DFT results

C24H26O6S2 (space group P-1); r2SCAN+rVV10 shifted to the HSE06 gap; direct optical absorption onset E_onset at 1 μm⁻¹: 3.78 eV; computed absorption threshold measured from the band-gap energy: 0.08 eV; direct optical absorption onset E_onset at 10 μm⁻¹: 3.79 eV; direct absorption coefficient at 589 nm: 0.00 per μm; ideal PCE at 0.5 μm absorber thickness (direct transitions only): 0.3 %
RbBeSnCl5 (space group C2/c); r2SCAN+rVV10 shifted to the HSE06 gap; direct optical absorption onset E_onset at 1 μm⁻¹: 3.83 eV; computed absorption threshold measured from the band-gap energy: 0.27 eV; direct optical absorption onset E_onset at 10 μm⁻¹: 4.43 eV; direct absorption coefficient at 589 nm: 0.00 per μm; ideal PCE at 0.5 μm absorber thickness (direct transitions only): 0.2 %
monoclinic K3Fe(CN)6 (space group P21/c); r2SCAN shifted to the HSE06 gap; direct optical absorption onset E_onset at 1 μm⁻¹: 3.21 eV; computed absorption threshold measured from the band-gap energy: 0.09 eV; direct optical absorption onset E_onset at 10 μm⁻¹: 4.77 eV; direct absorption coefficient at 589 nm: 0.00 per μm; ideal PCE at 0.5 μm absorber thickness (direct transitions only): 0.7 %
CaPb2SnBr8 (space group P2/m); r2SCAN shifted to the HSE06 gap with spin–orbit coupling; direct optical absorption onset E_onset at 1 μm⁻¹: 2.89 eV; computed absorption threshold measured from the band-gap energy: 0.32 eV; direct optical absorption onset E_onset at 10 μm⁻¹: 3.03 eV; direct absorption coefficient at 589 nm: 0.00 per μm; ideal PCE at 0.5 μm absorber thickness (direct transitions only): 5.1 %
BiTiTaO6 (space group P-31c); r2SCAN shifted to the HSE06 gap; direct optical absorption onset E_onset at 1 μm⁻¹: 3.42 eV; computed absorption threshold measured from the band-gap energy: 0.44 eV; direct optical absorption onset E_onset at 10 μm⁻¹: 4.20 eV; direct absorption coefficient at 589 nm: 0.00 per μm; ideal PCE at 0.5 μm absorber thickness (direct transitions only): 1.4 %
Pr2O2BrCl (space group P4mm); r2SCAN shifted to the HSE06 gap (remark: 4f levels left out); direct optical absorption onset E_onset at 1 μm⁻¹: 6.44 eV; computed absorption threshold measured from the band-gap energy: 0.63 eV; direct optical absorption onset E_onset at 10 μm⁻¹: 6.59 eV; direct absorption coefficient at 589 nm: 0.00 per μm; ideal PCE at 0.5 μm absorber thickness (direct transitions only): 0.0 %
C21H21ClO3Sn (space group R3); r2SCAN+rVV10 shifted to the HSE06 gap; direct optical absorption onset E_onset at 1 μm⁻¹: 4.45 eV; computed absorption threshold measured from the band-gap energy: 0.09 eV; direct optical absorption onset E_onset at 10 μm⁻¹: 4.67 eV; direct absorption coefficient at 589 nm: 0.00 per μm; ideal PCE at 0.5 μm absorber thickness (direct transitions only): 0.0 %
HfI2Cl2 (space group P2/c); r2SCAN+rVV10 shifted to the HSE06 gap; direct optical absorption onset E_onset at 1 μm⁻¹: 3.38 eV; computed absorption threshold measured from the band-gap energy: 0.03 eV; direct optical absorption onset E_onset at 10 μm⁻¹: 3.51 eV; direct absorption coefficient at 589 nm: 0.00 per μm; ideal PCE at 0.5 μm absorber thickness (direct transitions only): 1.8 %
CoTi2O2(PO4)2 (space group P21/c); r2SCAN+U shifted to the HSE06 gap; direct optical absorption onset E_onset at 1 μm⁻¹: 4.23 eV; computed absorption threshold measured from the band-gap energy: 0.20 eV; direct optical absorption onset E_onset at 10 μm⁻¹: 4.58 eV; direct absorption coefficient at 589 nm: 0.00 per μm; ideal PCE at 0.5 μm absorber thickness (direct transitions only): 0.0 %
Ba2NbSbO6 (space group Pmmn); r2SCAN shifted to the HSE06 gap; direct optical absorption onset E_onset at 1 μm⁻¹: 3.75 eV; computed absorption threshold measured from the band-gap energy: 0.59 eV; direct optical absorption onset E_onset at 10 μm⁻¹: 3.91 eV; direct absorption coefficient at 589 nm: 0.00 per μm; ideal PCE at 0.5 μm absorber thickness (direct transitions only): 0.4 %
Zn2AlSb(OH)12 (space group P-3); r2SCAN+rVV10 shifted to the HSE06 gap; direct optical absorption onset E_onset at 1 μm⁻¹: 5.94 eV; computed absorption threshold measured from the band-gap energy: 1.14 eV; direct optical absorption onset E_onset at 10 μm⁻¹: 7.39 eV; direct absorption coefficient at 589 nm: 0.00 per μm; ideal PCE at 0.5 μm absorber thickness (direct transitions only): 0.0 %
Pb2HgO2(SO4) (space group P-1); r2SCAN+rVV10 shifted to the HSE06 gap; direct optical absorption onset E_onset at 1 μm⁻¹: 3.93 eV; computed absorption threshold measured from the band-gap energy: 0.13 eV; direct optical absorption onset E_onset at 10 μm⁻¹: 4.66 eV; direct absorption coefficient at 589 nm: 0.00 per μm; ideal PCE at 0.5 μm absorber thickness (direct transitions only): 0.1 %
FeSnSbO6 (space group P-31c); r2SCAN+U shifted to the HSE06 gap; direct optical absorption onset E_onset at 1 μm⁻¹: 3.57 eV; computed absorption threshold measured from the band-gap energy: 0.06 eV; direct optical absorption onset E_onset at 10 μm⁻¹: 3.69 eV; direct absorption coefficient at 589 nm: 0.00 per μm; ideal PCE at 0.5 μm absorber thickness (direct transitions only): 1.0 %
C4H10O6Zn (space group C2/c); r2SCAN+rVV10 shifted to the HSE06 gap; direct optical absorption onset E_onset at 1 μm⁻¹: 7.17 eV; computed absorption threshold measured from the band-gap energy: 0.20 eV; direct optical absorption onset E_onset at 10 μm⁻¹: 7.96 eV; direct absorption coefficient at 589 nm: 0.00 per μm; ideal PCE at 0.5 μm absorber thickness (direct transitions only): 0.0 %
C16H16O2S (space group P-1); r2SCAN+rVV10 shifted to the HSE06 gap; direct optical absorption onset E_onset at 1 μm⁻¹: 3.49 eV; computed absorption threshold measured from the band-gap energy: 0.06 eV; direct optical absorption onset E_onset at 10 μm⁻¹: 3.50 eV; direct absorption coefficient at 589 nm: 0.00 per μm; ideal PCE at 0.5 μm absorber thickness (direct transitions only): 1.2 %
Na3IO4 (space group Pmn21); r2SCAN shifted to the HSE06 gap; direct optical absorption onset E_onset at 1 μm⁻¹: 3.23 eV; computed absorption threshold measured from the band-gap energy: 0.01 eV; direct optical absorption onset E_onset at 10 μm⁻¹: 4.07 eV; direct absorption coefficient at 589 nm: 0.00 per μm; ideal PCE at 0.5 μm absorber thickness (direct transitions only): 2.6 %